Simulation summary

## Cu2 Ga1 Te4 Zn1 [#40]
DFT (PBEsol) results
longitudinal speed of sound in a polycrystal: 3.714 km/s
transverse speed of sound in a polycrystal: 1.837 km/s
elastic Debye temperature: 206.4 K

## Sn5S2Te3 [R-3m], on the lattice of Pb5S2Te3
hybrid DFT (HSE06) results
calculated band gap: 0.26 eV